Task: estimate the r2SCAN+SOC result for a substitutional K impurity at the Sr site in hexagonal strontium silver silicide (SrAgSi) [P63/mmc, #194] (sublattice concentration 1/8) (remark: doubtful: it includes the strain energy of another functional's geometry).
Answer: energy of substitution 2.0 eV

Q: What does MACE-MPA-0 (machine-learned potential) give for a substitutional Cd impurity at the Co site in tetragonal B2CoN2NiY2 [P-4m2, #115] (sublattice concentration 1/4)?
A: The energy of substitution is 2.6 eV.